Computed values

Q: What does PBEsol ΔSCF on r2SCAN geometries give for a substitutional Sb impurity at the Ti site (Sb_Ti) in anatase TiO2 (charge +1, atom: O with 1 Sb at 1.98 Å and 2 Ti at 2.01 Å, 2.0 Å from the defect) (remark: such values missed their lab check)?
A: The O 1s core-level shift relative to the perfect crystal is 0.43 eV.

Q: What does r2SCAN+rVV10 give for a shorted capacitor of polar (Pca21) Hf0.5Zr0.5O2 (001) between N-ended TaN(111) electrodes (8 cation planes thick, ordered alloy, rock-salt TaN strained to fit the film, abrupt single-domain model, polarization counted from cubic fluorite, polarity named as it started, at the interface that the polarization points away from) (remark: not checked against measurements; the film didn't stay uniform, so its phase and any polarization are only the starting ones; an electrode reconstructed; the film reconstructed here)?
A: The O(film)–Ta(electrode) contacts per unit interface area is 7.6 per nm², the minimum distance between O in the film and Ta in the electrode is 1.92 angstrom, the average O–Ta contact length (O in the film, Ta in the electrode) is 1.97 angstrom, the Hf(film)–Ta(electrode) contacts per unit interface area is 5.0 per nm², the minimum distance between Hf in the film and Ta in the electrode is 3.12 angstrom and the average Hf–Ta contact length (Hf in the film, Ta in the electrode) is 3.66 angstrom.